Computed values

We ran ωB97M-V//r²SCAN+rVV10 on the reaction Al* + CO(g) → Al(CO)* at the added Al atom (originally bonded to 5 F) on α-AlF₃(011̄2) with one extra AlF₃ formula unit (1.92 nm^2 surface supercell) (remark: not checked against measurements; a state may be metastable) and found that its ΔE_rxn for the ligand-uptake step is 0.13 eV.
We ran rev-vdW-DF2//r²SCAN+rVV10 on the reaction Al(C2H5)2* + F* + C2H6(g) → Al(C2H5)3* + HF(g) at a top Al atom (originally bonded to 3 O and 3 F) on (0001) surface of fluorinated α-Al₂O₃, 15.3 F atoms/nm² (1.37 nm^2 surface supercell) (remark: not checked against measurements) and found that its ΔE_rxn for the ligand-uptake step is 2.75 eV.
We ran r²SCAN+rVV10 on the reaction HfCl3* + F* + SiCl4(g) → HfCl4* + SiFCl3(g) at a top Hf atom (originally bonded to 5 F and 1 O) on amorphous-phase HfO₂, θ(F) = 6.7 nm⁻² (1.19 nm^2 surface supercell) (remark: not checked against measurements; a state may be metastable; one patch of a glass that a learned potential made; the surface is metastable, as it has a lower form) and found that its ΔE_rxn for the ligand-uptake step is -0.29 eV.
When the reaction Hf* + F* + H(Me2amd)(g) → Hf(Me2amd)* + HF(g) (Me2amd = N,N'-dimethylacetamidinate) at the added Hf atom (originally bonded to 6 F) on HfF₄(100) with an extra HfF₄ formula unit (1.52 nm^2 surface supercell) is calculated with ωB97M-V//r²SCAN+rVV10 (remark: not checked against measurements), the ΔE_rxn for the ligand-uptake step is -0.67 eV.